Within r2SCAN on HSE06 geometries, interstitial H in monoclinic hafnium oxide (charge 0, spin 1/2, about C1 symmetry, nucleus: O with 3 Hf at 2.04 to 2.14 Å and 1 H at 2.20 Å, 2.2 Å from the atom with the most spin) (remark: this charge is never the stable one; the sign means little, as η is near 1) is found to have a nuclear quadrupole coupling constant of ¹⁷O of -0.56 MHz.